Calculations on Bi2EuK3S6 (C2/m, No. 12) with MACE-MPA-0 (machine-learned potential) yield a formation energy from the elements of -1.1 eV per atom. With PET-OMat-S (machine-learned potential), we obtain for Zn3MgS4 (P3m1, No. 156) (cell parameters taken from MgCd3S4) (remark: without LO-TO splitting) a highest phonon wavenumber at q = 0 (without LO–TO splitting) of 297 cm⁻¹. Calculations on HfIrCuAl (Imm2) with r²SCAN+rVV10 yield a cell volume per atom of 15 Å³/atom. Calculations on Zr2Nb3Sc (P-62m, No. 189) with PET-OMat-S (machine-learned potential) yield a cell volume per atom of 21 Å³/atom. Calculations on Ni2RuFeY4 (I4/mmm, No. 139) (-0.75% (110) biaxial strain) with PET-OMat-S (machine-learned potential) yield a cell volume per atom of 19 Å³/atom. With PBEsol, we obtain for Ti2ZrWN4 (Pmm2, No. 25) an average DOS within approximately ±0.2 eV of the Fermi level of 0.463 states/eV per atom, a G_Hill of 164.1 GPa, a modulus of elasticity (Hill average) of 417.8 GPa, a Hill-averaged Poisson ratio of 0.273, an aggregate compressional wave velocity VP of 7.719 km/s and a transverse elastic wave velocity in the polycrystal of 4.311 km/s. Calculations on Ta2Si (ditantalum silicide) (P-3m1, No. 164) ((10-10) in-plane biaxial strain of -3%, no out-of-plane cell relaxation) with PBEsol yield an average DOS within approximately ±0.2 eV of the Fermi level of 0.412 states/eV per atom, a mean Fermi speed of 5.561 10⁵ m/s, a strain energy per atom of 43.21 meV per atom and an average in-plane stress (tensile positive) of -14.53 GPa. With r2SCAN, we obtain for Ga5PAs4 (I-4m2) (+0.8% biaxial strain in the (001) plane) a strain energy per atom of 1.130 meV per atom and an average in-plane stress (tensile positive) of 1.007 GPa. With r2SCAN, we obtain for In4Pd3Ir (P4/mmm, No. 123) a basal-plane resistivity due to electron-phonon scattering at 300 K of 12.42 μΩ-cm, a phonon resistivity ρph parallel to c at T = 300 K of 11.59 μΩ-cm, an electron-phonon coupling strength λ of 0.380 and an electron MFP at 300 K of 11.89 nm. With HSE06, we obtain for Al2GaCuCa (I4mm, No. 107) a minimum optical phonon frequency ω_min at the Γ point (imaginary modes negative) of 131.4 cm⁻¹. Calculations on Pt4Co (I4/m, No. 87) with r2SCAN yield an average DOS within approximately ±0.4 eV of the Fermi level of 0.968 states/eV per atom, a near-EF spin polarization of -29.38 % and a highest spin magnetic moment among all atomic sites of 2.254 μ_B. With HSE06, we obtain for SnHgCuAgTe4 (I-4, No. 82) (pressurized to 4 GPa) a calculated energy band gap of 0.5 eV. Calculations on Rh9V2Hf (P-3m1, No. 164) ((0001) in-plane biaxial strain of +1.6%, no out-of-plane cell relaxation) with MACE-MPA-0 (machine-learned potential) yield a minimum optical phonon frequency ω_min at the Γ point (imaginary modes negative) of 70.93 cm⁻¹. With HSE06, we obtain for InV6Sb (Pm-3, No. 200) an average DOS within approximately ±0.2 eV of the Fermi level of 0.815 states/eV per atom. With TASK, we obtain for In3Al2P5 (I-4m2) an electron band mass of 0.28 mₑ. Calculations on ScAgAl (Amm2) with PBEsol (remark: doubtful: it relaxed to a cell whose proportions differ from the given one's by over 8%) yield a cell volume per atom of 18 Å³/atom.